When BiN2F5 (Immm, #71) (+2.4% shear strain between [010] and [100]) is calculated with rVV10, the energy relative to the unstrained cell is 0.228 meV/atom and the shear stress is 0.176 GPa.
When NaBiF4 (P4/mmm) is calculated with HSE06, the theoretical band gap is 5.1 eV.
When HfTa2Nb2 (C2/m, #12) is calculated with r2SCAN, the energy of formation is 0.1 eV/atom.
When Hf4Ir4Bi3Sb (P-43m, #215) is calculated with r2SCAN-L, the energy of mixing from HfIrSb and HfIrBi in the F-43m structure is 3.005 meV/atom.